DFT results

Fe$_{2}$AlB$_{2}$ MAB phase
functional: DFT-r2SCAN
stiffness matrix element C$_{44}$: 145 GPa
stiffness matrix element C$_{55}$: 182 GPa
stiffness matrix element C$_{66}$: 146 GPa

tetragonal Y$_{4}$BiTe$_{3}$ in I4/mmm, No. 139
functional: r2SCAN+rVV10
stiffness matrix element C$_{11}$: 168 GPa
stiffness matrix element C$_{12}$: 16.0 GPa
stiffness matrix element C$_{13}$: 15.8 GPa
stiffness matrix element C$_{33}$: 168 GPa
stiffness matrix element C$_{44}$: 15.5 GPa
stiffness matrix element C$_{66}$: 15.3 GPa

Cs2Na2IrO4 in C2/m
functional: DFT-r2SCAN
stiffness matrix element C$_{46}$: -0.7 GPa

tetragonal Ca$_{2}$ScPt$_{7}$Ge$_{3}$ in I$\bar{4}$m2, No. 119
functional: DFT-r2SCAN
stiffness matrix element C$_{11}$: 196 GPa
stiffness matrix element C$_{12}$: 112 GPa
stiffness matrix element C$_{13}$: 115 GPa
stiffness matrix element C$_{33}$: 184 GPa
stiffness matrix element C$_{44}$: 42.9 GPa
stiffness matrix element C$_{66}$: 68.0 GPa

FeRuSi2 in P4/mmm
functional: DFT-r2SCAN
stiffness matrix element C$_{11}$: 487 GPa
stiffness matrix element C$_{12}$: 148 GPa
stiffness matrix element C$_{13}$: 144 GPa
stiffness matrix element C$_{33}$: 518 GPa
stiffness matrix element C$_{44}$: 77.1 GPa
stiffness matrix element C$_{66}$: 71.1 GPa

triclinic PbCuAsO$_{4}$ in P$\bar{1}$, No. 2
functional: DFT-r2SCAN
stiffness matrix element C$_{44}$: 13.1 GPa
stiffness matrix element C$_{55}$: 24.9 GPa
stiffness matrix element C$_{66}$: 30.3 GPa
stiffness matrix element C$_{14}$: -2.9 GPa
stiffness matrix element C$_{15}$: 13.2 GPa
stiffness matrix element C$_{16}$: -4.6 GPa

orthorhombic ZnSnAsP in I2$_{1}$2$_{1}$2$_{1}$, No. 24
functional: DFT-r2SCAN
stiffness matrix element C$_{11}$: 101 GPa
stiffness matrix element C$_{12}$: 50.5 GPa
stiffness matrix element C$_{13}$: 50.0 GPa
stiffness matrix element C$_{22}$: 103 GPa
stiffness matrix element C$_{23}$: 49.8 GPa
stiffness matrix element C$_{33}$: 105 GPa

orthorhombic CaPdSn in Pnma, No. 62
functional: DFT-r2SCAN
stiffness matrix element C$_{11}$: 104 GPa
stiffness matrix element C$_{12}$: 34.1 GPa
stiffness matrix element C$_{13}$: 57.1 GPa
stiffness matrix element C$_{22}$: 124 GPa
stiffness matrix element C$_{23}$: 73.6 GPa
stiffness matrix element C$_{33}$: 115 GPa

triclinic NiNb$_{2}$Te$_{2}$O$_{10}$ in P$\bar{1}$, No. 2
functional: r2SCAN+U
stiffness matrix element C$_{11}$: 147 GPa
stiffness matrix element C$_{12}$: 30.2 GPa
stiffness matrix element C$_{13}$: 31.4 GPa
stiffness matrix element C$_{22}$: 148 GPa
stiffness matrix element C$_{23}$: 16.3 GPa
stiffness matrix element C$_{33}$: 178 GPa

La6Ag2Zn in P-3m1
functional: DFT-r2SCAN
stiffness matrix element C$_{11}$: 61.3 GPa
stiffness matrix element C$_{12}$: 34.8 GPa
stiffness matrix element C$_{13}$: 23.5 GPa
stiffness matrix element C$_{33}$: 73.3 GPa
stiffness matrix element C$_{44}$: 13.5 GPa
stiffness matrix element C$_{14}$: -1.7 GPa

triclinic Gd$_{4}$Zr$_{3}$O$_{12}$ in P1, No. 1
functional: DFT-r2SCAN
stiffness matrix element C$_{45}$: 0.3 GPa
stiffness matrix element C$_{46}$: 3.2 GPa
stiffness matrix element C$_{56}$: 2.9 GPa

monoclinic Mn$_{2}$HfSe$_{6}$ in C2/m, No. 12
functional: r2SCAN+rVV10
stiffness matrix element C$_{46}$: 10.6 GPa